First-principles data

δ-TiN (001) surface, 4.3 Å film; PBE; specific surface energy 1.34 J/m^2
CdHgTe2 [P-4m2]; PBE; mean atomic volume 36.6 Å3/atom